First-principles data

InGaSe3 (Cc) | HSE06 | average bond length from Ga to its 4 closest atoms 2.432 Å